PBEsol gives AlBe2Ru (Fm-3m) a net moment of 0.0 μB per atom.

r2SCAN+D3 predicts that tetradymite (Bi2Te2S) has a net moment of 0.0 μB per atom.